DFT results

CoTeO$_{4}$ (P2/m) was studied in DFT-HSE06, where its size of the largest magnetic moment inside any cobalt atomic sphere equals 2.62 μ_B.

Within DFT-r2SCAN, Hf6C (P-31m) is found to have a shear elastic modulus of 75.8 GPa, a Young's modulus of 189 GPa, a Poisson's ratio ν of 0.25, a crystal density of 12.7 g cm⁻³, a K of 124 GPa and an elastic anisotropy index Aᵁ of 0.02.

Fe$_{5}$Mn$_{2}$SiB$_{2}$ (P4/mbm) was studied in DFT-r2SCAN, where its Bader partial charge averaged over Mn sites equals 0.76 e, its Bader partial charge averaged over Fe sites equals -0.07 e, its Bader partial charge averaged over Si sites equals 0.11 e and its Bader partial charge averaged over B sites equals -0.64 e.

Within DFT-r2SCAN, Pd$_{3}$NiLa$_{4}$ (Pmm2) is found to have a Drude plasma energy ħΩ_p of 4.41 eV, a square root of the mean-square Fermi velocity of 5.08 ×10⁵ m/s, an interconnect figure of merit ρλ of 13.4 ×10⁻¹⁶ Ω m², a minimum plasma frequency of 3.61 eV, a maximum plasma energy ħω_p of 5.09 eV and a ρ × λ (best axis) of 9.89 ×10⁻¹⁶ Ω m².

C8H12CdN6S4 (P21/c) was studied in r2SCAN with spin–orbit coupling, where its hole-band spin splitting equals 0.00 meV, its k-linear spin-splitting coefficient of the valence band equals 0.00 eV Å, its conduction-band spin splitting Δ$_{c}$ equals 0.00 meV and its conduction-band spin-splitting coefficient α equals 0.00 eV Å.

OsAlAcO$_{6}$ (P312) was studied in DFT-HSE06, where its calculated band-gap energy equals 1.55 eV.

CuLi$_{4}$I$_{5}$ (R3m) was studied in r2SCAN+rVV10, where its m$_{e}$* equals 0.33 m_0.

Within DFT-r2SCAN, VYS$_{3}$ (Pnma) is found to have a volume of 19.3 Å^3/atom.